Computed values

Compound, Space group, Theory, Result
LaEuPt2, "Amm2, no. 38", DFT-r2SCAN, site moments (La) 0.05 μB; site moments (Eu) 6.73 μB
YTiCo, "P4/nmm, no. 129", DFT-r2SCAN, states at the Fermi level per eV per atom of its element (Y 4d) 1.39; states at the Fermi level per eV per atom of its element (Ti 3d) 1.23; states at the Fermi level per eV per atom of its element (Co 3d) 0.69
RbTlZnBr4, "P2_1/m, no. 11", r2SCAN shifted to the HSE06 gap+SOC, onset of direct absorption at 1 per μm 4.54 eV; calculated onset above band gap 0.10 eV; onset of direct absorption at 10 per μm 4.71 eV; direct absorption at 589 nm 0.00 per μm; efficiency of an ideal solar cell 0.5 μm thick by direct absorption 0.0 %
LiPuF6, "R-3, no. 148", DFT-r2SCAN, energy of formation -3.38 eV per atom